Simulation summary

compound & symmetry & system & method & remark & SF,open/SF,total [%] & closed electron pocket share of the Fermi surface area [%] \\
\hline
HfAu3 & Pmmn & with the a axis shorter than b & r2SCAN & not checked against measurements & 95 & 5 \\